scalar-relativistic Hartree-Fock predicts that an isolated pair of neutral Ne and Tc atoms (lowest electronic state found, relative to the separate atoms) (remark: not checked against measurements) has an interaction energy (0.5 Å apart) of 870.4 eV, an interaction energy (0.6 Å apart) of 474.8 eV, an interaction energy (0.7 Å apart) of 270.4 eV, an interaction energy (0.8 Å apart) of 164.7 eV, an interaction energy (0.9 Å apart) of 106.9 eV and an interaction energy (1 Å apart) of 72.07 eV.

DFT-r2SCAN gives an In atom (neighbours O at 2.11, 2.12, 2.13, 2.16, 2.33 and 2.39 Å; nearest metal Zn at 3.03 Å; 4.4 Å from the defect) at an O vacancy (charge +1; the missing O was bonded to 2 In, 1 Ga and 1 Zn; nearest metals Ga at 1.8 Å, In at 2.0 Å, Zn at 2.4 Å, In at 2.7 Å and In at 3.6 Å) in amorphous indium gallium zinc oxide with an atomic ratio of In:Ga:Zn = 5:1:6 (remark: not checked against measurements; a learned potential made the glass; this method's Ga and In couplings were 30 to 70% too small in two measured radicals; the isotropic part lacks core polarization; this form is never the stable one in HSE06) an isotropic ¹¹⁵In hyperfine coupling of 110 MHz, a principal ¹¹⁵In hyperfine value (smallest in size) of 106 MHz, a principal ¹¹⁵In hyperfine value (middle in size) of 106 MHz and a principal ¹¹⁵In hyperfine value (largest in size) of 119 MHz.

ωB97M-V/SMD//B3LYP-D4 gives the aqueous cleavage of the Si-C bond of Si(OH)F2-CH3 (a cluster model of a low-k organosilicate) by water (3 further explicit waters, in pure water, associative path) (remark: this method missed its lab check; the change with temperature is unreliable) a Gibbs energy barrier at 80 °C (largest rise from the reactants or any minimum reached first) of 174.0 kJ/mol, a log10 of the Eyring rate per bond in s⁻¹ (80 °C, in pure water) of -12.9, a Gibbs energy barrier at 160 °C (largest rise from the reactants or any minimum reached first) of 187.7 kJ/mol and a log10 of the Eyring rate per bond in s⁻¹ (160 °C, in pure water) of -9.7.

scalar-relativistic r²SCAN gives an isolated pair of neutral Mn and Se atoms (lowest electronic state found) an energy of the next electron configuration found above the lowest (1.5 Å apart) of 0.55 eV and an energy of the next electron configuration found above the lowest (1.6 Å apart) of 0.78 eV.

ωB97M-V//ωB97X-D3(BJ) predicts that cleavage of free AuCl(NH3)⁺ into AuCl and NH3 with the charge remaining on AuCl (remark: not checked against measurements) has a dissociation energy at 0 K of 3.09 eV.

r²SCAN on PBEsol geometries gives N_i at the pure edge dislocation, b = (1/2)⟨110⟩, in copper (space group No. 225) (Burgers vector 1/2⟨110⟩, line along ⟨112⟩, glide plane (111), one defect per 8.7 Å of line) (remark: this method missed its lab check) a binding energy to the dislocation (positive if they attract) of 0.45 eV.

ωB97X-D3(BJ) predicts that the transition state of the gas-phase oxidative addition Mo(CH2CHCH2)Cp(CO) + SiH2Cl2 → MoH(CH2CHCH2)(SiHCl2)Cp(CO) (singlet path, step 2 of 2) has a Si-H distance (bond that the reaction breaks) of 1.47 Å, a Si-H Mayer bond order (bond that the reaction breaks) of 0.85, a Mo-Si distance (bond that the reaction forms) of 2.94 Å, a Mo-Si Mayer bond order (bond that the reaction forms) of 0.25, a Mo-H distance (bond that the reaction forms) of 2.40 Å and a Mo-H Mayer bond order (bond that the reaction forms) of 0.09.

r²SCAN+rVV10 gives one H2 molecule in borophosphosilicate glass with a 3:2:14 molar ratio of boron to phosphorus to silicon (model composition Si28B6P4O75) (at one cell's bottleneck, in a ring of 5 Si, 1 B, 1 P and 7 O atoms, centred 2.27 Å from the nearest atom of the undisturbed glass, closest contact H to O 2.39 Å, at the transition state) (remark: the glass is a bond-switching model; one of the path's saddles is unconfirmed, so the barrier may be too low) a Bader charge of the molecule of 0.01 e, a bond length in the molecule of 0.742 Å, a largest displacement of an atom of the glass of 0.28 Å and a strain energy of the glass of 0.09 eV.

r²SCAN+rVV10 gives a substrate-free HfO2 film with a thickness of 4 cation layers, cut parallel to the (011) plane of the polar Pca21 crystal (polar axis c, with 3 H2O taken up on each face and 1 × (H⁺ taken off on the positive face and H⁺ added on the negative face) per 37 Å² cell) (remark: not checked against measurements) a mean cation Bader charge in cation layer 1 (counted from the polarization's positive face) of 2.66 e, a mean cation Bader charge in cation layer 2 (counted from the polarization's positive face) of 2.67 e, a mean cation Bader charge in cation layer 3 (counted from the polarization's positive face) of 2.66 e and a mean cation Bader charge in cation layer 4 (counted from the polarization's positive face) of 2.65 e.

rev-vdW-DF2 gives an adlayer of atomic I on Al/Ir-terminated IrAl(110) (1.02 nm² cell) a work function (3.9 per nm²) of 4.55 eV, a mean Bader charge per adsorbate (3.9 per nm²) of -0.25 e, a work function (4.9 per nm²) of 4.80 eV, a mean Bader charge per adsorbate (4.9 per nm²) of -0.30 e, a work function (5.9 per nm²) of 4.98 eV and a mean Bader charge per adsorbate (5.9 per nm²) of -0.33 e.

ωB97M-V//r²SCAN+rVV10 gives the reaction O-H* + SiH3(NiPr2) → O-SiH3* + HNiPr2 (first ligand exchange) on hydroxylated α-Al2O3(0001) with 15.3 bridging OH/nm² (1.37 nm² cell) (remark: r2SCAN+rVV10 missed its lab check on barriers) an activation barrier (from the adsorbed state) of 1.17 eV, a transition-state energy (relative to the separated reactants) of 0.44 eV, a reverse barrier (from the adsorbed products) of 1.74 eV and an overall barrier (largest rise from any state to a later one, desorption included) of 1.17 eV.

r²SCAN+rVV10 gives charge-compensated In-doped HfO2, space group Pbcn (No. 60), 6.25% cation-site doping, 1.56% of O sites vacant (stress-free, one quasi-random Hf30In2O63 cell) (remark: not checked against measurements) an energy relative to the polar Pca21 phase of 76.6 meV per formula unit.

DFT-r2SCAN predicts that Si-doped wurtzite Al0.75Sc0.25N with Si on 18.8% of cation sites and charge-compensating vacancies on 6.25% of cation sites (stress-free, one quasi-random Al24Sc12Si9N48 cell, single domain) (remark: not checked against measurements) has an elastic constant C11 of 310 GPa, an elastic constant C12 of 142 GPa, an elastic constant C13 of 110 GPa, an elastic constant C33 of 206 GPa and an elastic constant C44 of 105 GPa.

RPBE//r²SCAN+rVV10 predicts that the etch step (*O)3Si(CF3) + HF(g) + H2O(g) → (*O)2SiF(CF3) + *OH + H2O(g) (HF breaking the Si-O back bond, with H2O as the proton's relay) on single-silanol-terminated (101) surface of α-cristobalite SiO2 with a hydroxyl density of 4.9 nm⁻² (1.63 nm² cell) (remark: not checked against measurements; a better way to the gas may need less; the product is barely a minimum) has a desorption energy of the gaseous product of 0.34 eV.

HSE06 on r²SCAN geometries predicts that a Ga atom (bonded to 5 O; 3.90 Å from the defect) at interstitial H (charge -1; as a hydroxyl; nearest metals In at 2.5 Å, In at 2.7 Å, Ga at 2.9 Å, In at 3.0 Å and Ga at 3.0 Å) in amorphous InGaZnO4 of low density (5.53 g/cm³) (remark: such values missed their lab check; a learned potential made the glass; it may ionize in a larger cell; metals trap two of the electrons, and in HSE06 such forms are almost never as stable as charge +1) has a quadrupole coupling C_Q of ⁷¹Ga of -12.0 MHz.

ωB97M-V/SMD//B3LYP-D4 with no outer waters predicts that the [Ni(C3H3NS)(H2O)5]²⁺ complex in water (octahedral, triplet, ligand bound by 1 ring N; ligand, in any protonation state: thiazole) has an intrinsic atomic orbital charge on Ni of 1.40 e, an intrinsic atomic orbital charge on the thiazole ligand of 0.13 e, a mean intrinsic atomic orbital charge per water ligand of 0.09 e, an intrinsic atomic orbital charge on the most positive H of 0.434 e and a spin population on Ni of 1.77.

r²SCAN+rVV10 predicts that a surface Si atom (bonded to 3 Co and 3 Si, and to C of the adsorbate; level with the adsorbate-free surface's top heavy atom) beside intact adsorbed CH2 on CoSi2(111) without adsorbates, its outer trilayer consisting of one Co plane between two Si planes (coverage 0.91 per nm²) has a shortest bond length Si-Co of 2.26 Å, a longest bond length Si-Co of 2.34 Å, a shortest bond length Si-Si of 2.59 Å, a longest bond length Si-Si of 2.61 Å and a bond length Si-C (to the adsorbate) of 1.83 Å.

DFT-r2SCAN predicts that the coincidence interface of Mo(110) with N-terminated TiN(111) (matched at 14:13 surface cells, rotated by 0.8°, TiN strained by 0.2% and -2.7%) (remark: an idealized interface) has a shortest Mo-N distance across the interface of 2.07 Å and a shortest Mo-Ti distance across the interface of 2.92 Å.

DFT-HSE06 predicts that Li-Sc co-doped wurtzite ZnO with 25% Li and 25% Sc on the cation sites (stress-free, one quasi-random Zn24Li12Sc12O48 cell) (remark: the same calculation in r2SCAN+rVV10 missed its lab check) has an optical permittivity perpendicular to c of 3.46 and an optical permittivity along c of 3.52.

HSE06-D3(BJ)//r²SCAN+rVV10 predicts that the reaction AsH3(g) → AsH2* + H* (dissociative adsorption) at the two atoms of one dimer (bare Si and bare Si) on clean dimer-reconstructed Si(001)-2×1, four dimers per supercell (1.18 nm² cell) (remark: r2SCAN+rVV10 missed its lab check on barriers) has an activation barrier (from the adsorbed state) of 0.65 eV, a transition-state energy (relative to the separated reactants) of -0.54 eV and a reverse barrier of 2.06 eV.

TASK on r²SCAN geometries gives InGaZnO4 (R3m) with Al on 4% of the In sites (4.9×10²⁰ cm⁻³) (crystal with Ga and Zn in separate layers, periodic array of neutral dopants, at the undoped r2SCAN lattice, no spin-orbit coupling) (remark: not checked against measurements) a band velocity relative to the undoped band's (corrected for the array's band folding, conduction band, at the level that one electron per dopant would reach) of 1, a spectral weight kept by the unfolded band (conduction band, at the level that one electron per dopant would reach) of 99 %, a share of the band on Al (conduction band, at the level that one electron per dopant would reach) of 0.2 % and a share of the band on the replaced atom before doping (conduction band, at the level that one electron per dopant would reach) of 1.1 %.

scalar-relativistic LDA gives an isolated pair of neutral Si and K atoms (lowest electronic state found, relative to the separate atoms) (remark: not checked against measurements) an interaction energy (1 Å apart) of 79.99 eV, an interaction energy (1.1 Å apart) of 52.43 eV, an interaction energy (1.2 Å apart) of 34.30 eV, an interaction energy (1.3 Å apart) of 22.60 eV, an interaction energy (1.4 Å apart) of 15.06 eV and an interaction energy (1.5 Å apart) of 10.15 eV.

r²SCAN+rVV10 + harmonic transition-state theory on rescaled rev-vdW-DF2 geometries and vibrations predicts that H diffusion into the Si-terminated NiSi2(111) surface (the most weakly bound atom of an adsorbed layer of 9.8 H atoms/nm² (5 per cell), with the others left on the surface, from its most stable site up to 2.58 Å deep to that 2.58 to 5.16 Å deep, no tunneling) (remark: not checked against measurements) has a log10 of the rate constant in s⁻¹ (200 °C) of 6.9, a log10 of the rate constant in s⁻¹ (300 °C) of 8.0 and a log10 of the rate constant in s⁻¹ (400 °C) of 8.7.

transition-state theory on optB88-vdW//r²SCAN+rVV10 gives the reaction [C5H9O2]* + HfCp(NMe2)3 → NMe2* + [C5H9O2]Hf(C5H5)(NMe2)2 (HfCp(NMe2)3 = (cyclopentadienyl)tris(dimethylamido)hafnium) at a full inhibitor layer of pivalic acid (bound by tBuCOOH + NH2* → C5H9O2* + NH3; 3.4 per nm²), less one molecule per cell, on amorphous Si3N4 with 4.3×10¹⁴ cm⁻² NH2 and 4.3×10¹⁴ cm⁻² NH (1.16 nm² cell, gas at 10 Pa) (remark: not checked against measurements; from a constrained structure, not a true saddle; its edge-sharing tetrahedra may be unusually reactive; one patch of a glass that a learned potential made; the final products' energy is unknown; the slab has a lower form; with estimated vibrations) a log10 of the net rate per site in s⁻¹, ignoring competing reactions (150 °C) of -45.7, a log10 of the net rate per site in s⁻¹, ignoring competing reactions (250 °C) of -37.8 and a log10 of the net rate per site in s⁻¹, ignoring competing reactions (350 °C) of -32.4.